## SnSi4Ge11 (space group Pm), (010)-plane biaxial strain: -1%
PBE results
energy relative to the unstrained cell: 2.182 meV/atom
mean in-plane stress, positive in tension: -1.464 GPa

## β-lithium orthophosphate, (100)-plane biaxial strain: -1.5%
PET-MAD-S 1.6 (machine-learned potential) results
energy relative to the unstrained cell: 1.802 meV/atom
mean in-plane stress, positive in tension: -2.031 GPa

## TaNb2VO10 (space group Pm), [100] axis strained uniaxially by -1.5%
PBEsol results
energy relative to the unstrained cell: 2.449 meV/atom
uniaxial stress, positive in tension: -3.869 GPa

## CdZn5O6 (space group Cm), [001] axis strained uniaxially by -0.8%
PBEsol results
energy relative to the unstrained cell: 0.246 meV/atom
uniaxial stress, positive in tension: -0.702 GPa

## Li4Ti2SiGeO10 (space group P-4m2), (001)-plane biaxial strain: +2.4%
PET-MAD-S 1.6 (machine-learned potential) results
energy relative to the unstrained cell: 6.922 meV/atom
mean in-plane stress, positive in tension: 4.362 GPa

## hcp titanium, [1-100] axis strained uniaxially by +1.5%
PET-OMAD-S (machine-learned potential) results
energy relative to the unstrained cell: 1.352 meV/atom
uniaxial stress, positive in tension: 1.389 GPa

## nickel monosilicide (space group Pmmn), [010] axis strained uniaxially by -2.4%
MACE-MPA-0 (machine-learned potential) results
remark: doubtful: it relaxed to a cell whose proportions differ from the given one's by over 8%
energy relative to the unstrained cell: 1.993 meV/atom
uniaxial stress, positive in tension: -2.268 GPa

## GeSi2O6 (space group C222), (100)-plane biaxial strain: +3.6%
PBEsol results
energy relative to the unstrained cell: 19.73 meV/atom
mean in-plane stress, positive in tension: 6.011 GPa

## AuCuSn2 (space group P-3m1), (10-10)-plane biaxial strain: -1.6%
PET-MAD-S 1.6 (machine-learned potential) results
energy relative to the unstrained cell: 3.776 meV/atom
mean in-plane stress, positive in tension: -1.854 GPa

## Th2CeO6 (space group Immm), [001] axis strained uniaxially by -1.6%
PBEsol results
energy relative to the unstrained cell: 2.524 meV/atom
uniaxial stress, positive in tension: -3.629 GPa

## Ga2AsP (space group Cm), ε = +2% along [001], all other strain components zero
GFN1-xTB (tight binding) results
energy relative to the unstrained cell: 3.702 meV/atom
uniaxial stress, positive in tension: 2.497 GPa

## SiGe (space group Ama2), [010] axis strained uniaxially by -1%
PBE results
energy relative to the unstrained cell: 0.673 meV/atom
uniaxial stress, positive in tension: -0.969 GPa

## MgCo3O4 (space group P2/m), [010] axis strained uniaxially by -1.2%
PET-OMat-S (machine-learned potential) results
remark: doubtful
energy relative to the unstrained cell: 0.955 meV/atom
uniaxial stress, positive in tension: -2.624 GPa

## Sc2AlGaO6 (space group R3), (0001)-plane biaxial strain: +1.2%
PBE results
energy relative to the unstrained cell: 3.629 meV/atom
mean in-plane stress, positive in tension: 4.804 GPa

## WPI, free-standing 2D crystal, -1.5% in-plane biaxial strain
MACE-MPA-0 (machine-learned potential) results
energy relative to the unstrained cell: 5.858 meV/atom
mean in-plane stress, positive in tension: -1.773 N/m

## ZnNi2O4 (space group Imma), [100] axis strained uniaxially by -0.75%
MACE-MPA-0 (machine-learned potential) results
remark: doubtful
energy relative to the unstrained cell: -0.453 meV/atom
uniaxial stress, positive in tension: 1.431 GPa